First-principles data

Within HSE06, β-trisilicon tetranitride is found to have a calculated bandgap energy of 5.7 eV. Experiment gives Si3N4 (amorphous) a band gap of 5.0 eV (approximate value).

Within PBE, niobium incorporated on the titanium sublattice (Nb$_{\mathrm{Ti}}$) (site 1 of 2) in rhombohedral scandium titanium nitride (ScTi$_3$N$_4$) (R$\bar{3}$m, no. 166) (8.33% Nb) is found to have a density of states N(E) averaged over approximately E$_F$ ± 0.4 eV of 0.370 states/eV per atom.

Within r2SCAN, the (100) face of tetragonal niobium tungsten chromium nitride (NbWCr$_2$N$_2$) (P4/nmm, no. 129) (4.5 Å film) (remark: doubtful) is found to have a density of states N(E) averaged over approximately E$_F$ ± 0.2 eV of 0.968 states/eV per atom.

Within PBEsol, neutral hydrogen in an interstitial position (H$_{\mathrm{i}}$) in rhombohedral Al$_2$CTe (R3m, no. 160) (64-atom cell, from the pure elements) is found to have a defect formation energy of -0.3 eV.

Within PET-OMat-S (machine-learned potential), tantalum incorporated on the zirconium sublattice (Ta$_{\mathrm{Zr}}$) in trigonal hafnium zirconium nitride (HfZr$_2$N$_3$) (P$\bar{3}$m1, no. 164) (1 in 8) is found to have a substitution energy of 1.8 eV.

Within PBE+D3(BJ), selenium incorporated on the sulfur sublattice (Se$_{\mathrm{S}}$) (next to 3 Mo) in hexagonal tin molybdenum sulfide (SnMoS$_4$) (P$\bar{6}$m2, no. 187) (1 in 16) is found to have a substitution energy of 0.3 eV.

Cadmium incorporated on the aluminum sublattice (Cd$_{\mathrm{Al}}$) (next to 1 N) in trigonal Al$_3$N$_2$P (P3m1, no. 156) (16.7% Cd) was studied in PBE, where its lattice constant a equals 3.263 Å, its c-axis lattice parameter equals 8.963 Å and its volumetric strain based on volume per atom equals 2.275 %.

Zn6SeTe5 (C2) was studied in SevenNet-0+D3(BJ) (machine-learned potential), where its B$_0$ equals 50 GPa.